{"formula": "tetragonal Pd₉FeTi₂", "sg": "P4/mmm, No. 123", "case": "[001]–[100] shear strain: +3%", "xc": "r²SCAN", "total magnetic moment per atom [μB/atom]": 0.38}
{"formula": "monoclinic PdMnSeS₃", "sg": "Cm, No. 8", "case": "ε = +1.6% along [010], all other strain components zero", "xc": "rSCAN", "total magnetic moment per atom [μB/atom]": 0.49}